Calculated properties

LAK on r2SCAN geometries predicts that an In atom (bonded to 6 O; 3.64 Å from the defect) (the lower in coupling of 2 such) at an O vacancy (charge 0; the missing O was bonded to 3 In; nearest metals In at 1.6 Å, In at 1.9 Å, In at 2.1 Å, In at 3.6 Å and In at 3.6 Å) in amorphous In-Zn oxide (In:Zn = 5:1) (remark: such values missed their lab check, which had only other elements; a learned potential made the glass) has an indium-115 quadrupolar coupling C_Q of 124 MHz.